DFT results

Formula	Method	Remark	Minimum adatom–Al distance at the TS of the lowest-barrier hop [Å]	Elevation above the unadsorbed surface's outermost atom at the activated state of the easiest hop [Å]	Size of the adatom's Hirshfeld spin moment at the activated state of the easiest hop [Bohr magnetons]
a single Cu adatom on Al(111) with Ge in a quarter of its top layer	r²SCAN+rVV10	the added element's arrangement is assumed	2.34	1.57	0.00